DFT results

1. Bi$_2$CdSr (space group I4/mmm, tetragonal), conduction-band electrons: HSE06 + spin-orbit coupling Seebeck coefficient at 600 K (doping 1e+18 per cm³) -91 μV/K, Seebeck coefficient at 600 K (doping 1e+19 per cm³) -92 μV/K, Seebeck coefficient at 600 K (doping 1e+20 per cm³) -97 μV/K, Seebeck coefficient at 600 K (doping 1e+21 per cm³) -41 μV/K